Simulation summary

Q: What does DFT (r2SCAN) give for the (101) face of YScAs (P4/nmm) (10.8 Å thick layer)?
A: The surface energy γ is 1.64 J/m2.